Simulation summary

Calculations on Ru substituting for Si in Co3Si [P63/mmc] (1 in 6) with OFR2 yield a DOS within ~0.4 eV of E_F of 1.293 states/eV per atom. Calculations on the (11-20) surface of Ti3Co2Cu [P-3m1] (8.4 Å film) with r2SCAN (remark: doubtful) yield a DOS within ~0.2 eV of E_F of 0.754 states/eV per atom, a spin polarization around the Fermi energy of -6.87 % and a maximum local spin moment of 1.479 μB. Calculations on the ordered CdS0.6Te0.4(100) surface [Imm2, no. 44] (8.6 Å film) with r2SCAN yield a VBM depth below vacuum of 5.96 eV. Calculations on the Be2Zn3SSe4(010) surface [Cm, no. 8] (7.6 Å film) with HSE06 yield a surface energy γ of 0.35 J/m². Calculations on Al4InAs2Sb3 [Cm] with PET-MAD-S 1.6+D3(BJ) (machine-learned potential) yield a longitudinal wave speed c_L in a polycrystal of 4.598 km/s, a v_t (polycrystal) of 2.545 km/s and a Θ_D (elastic) of 280.0 K. With PBEsol, we obtain for TaIrZn2 [F-43m] (remark: without LO-TO splitting) a highest-frequency Γ mode without LO–TO splitting of 196 cm^-1. With r2SCAN, we obtain for a neutral B interstitial in Ca6InO8 [Fm-3m] (30-atom cell) a max. displacement of host atoms of 0.855 Å. Calculations on the PbSnSTe(110) surface [P21/m, no. 11] (11.0 Å film) with TM yield an EA of 3.46 eV. Calculations on TiVRh2 [P4/mmm, no. 123] with r2SCAN yield a cell parameter a of 2.826 Å, a c of 3.535 Å, a ρ of 8.960 g/cm³, a mean nearest-neighbour (NN) spacing of 2.668 Å, an average distance from Ti to its 12 nearest neighbors of 2.720 Å and an average distance from V to its 12 nearest neighbors of 2.720 Å. With MACE-MPA-0 (machine-learned potential), we obtain for Sr2HfBiO6 [P21/c, no. 14] a B_0 of 127 GPa. Calculations on the Fe3PtNi2(110) surface [P4/mmm, no. 123] (7.3 Å film) with PBEsol yield a surface energy γ of 2.55 J/m². Calculations on N-site O (O_N) (next to 3 Hf and 3 V) in Hf2TiVN4 [R-3m, no. 166] (6.25% O) with PBEsol yield a cell parameter a of 3.091 Å, a c of 29.71 Å, an average nearest-neighbor distance at the 6-coordinate dopant site of 2.279 Å and a relative change in volume per atom of 0.546 %. With r2SCAN, we obtain for a neutral vacancy on the Pb sublattice (VPb) (site 3 of 3) in Pb3Sn2Se4Te [Cm, no. 8] (30-atom cell) an average outward movement of the atoms coordinating the defect site of 0.074 Å and a max. displacement of host atoms of 0.265 Å. With LDA, we obtain for a sheet of AlAsSiS [P3m1, no. 156] (1 layer) a hole conductivity effective mass (directional harmonic mean) of 0.170 m_e. Calculations on a neutral S vacancy (next to 1 Cd and 3 Zn) in Cd2Zn3S3Se2 [Cm] (30-atom cell) with r2SCAN yield an average outward movement of the atoms coordinating the defect site of 0.018 Å and a max. displacement of host atoms of 0.777 Å. Calculations on a neutral vacancy on the Ni sublattice (VNi) in Ni3N (nickel nitride) [P6322, no. 182] (24-atom cell) with HSE06 yield a DOS within ~0.4 eV of E_F of 0.366 states/eV per atom. With HISS, we obtain for a (110) film of TiPt (about 8 Å thick) a DOS within ~0.2 eV of E_F of 0.395 states/eV per atom. With PBEsol, we obtain for Bi-site vanadium in rhombohedral BiAlO3 (1 in 8) a net spin magnetisation per cell of 2 μB and a maximum local spin moment of 1.622 μB. With r2SCAN, we obtain for the ZrBi(001) surface [P213, no. 198] (5.8 Å film) a surface energy γ of 0.39 J/m². With PBEsol, we obtain for Ir-site In (InIr) in MoIr3 [P63/mmc, no. 194] (1 in 18) an energy of substitution of 1.77 eV. Calculations on Rh2In5 [C2/m, no. 12] with PBEsol yield a calculated bandgap of 0.00 eV. Calculations on TaWIr3Co3 [Amm2, no. 38] with r2SCAN yield a magnetic moment of 0.35 Bohr magnetons per atom. Calculations on a neutral Ti antisite on the Cr site (TiCr) in Cr3GaTiSe8 [R3m, no. 160] (26-atom cell) with HSE06 yield a calculated E_gap (HOMO-LUMO) of 0.638 eV, a net spin magnetisation per cell of 16 μB and a maximum local spin moment of 3.151 μB. With r²SCAN+D3(BJ), we obtain for a neutral S antisite on the Se site (SSe) (site 1 of 2) in Ga6Te3Se2S [Cm, no. 8] (36-atom cell) an average outward movement of the atoms coordinating the defect site of -0.040 Å and a max. displacement of host atoms of 0.051 Å.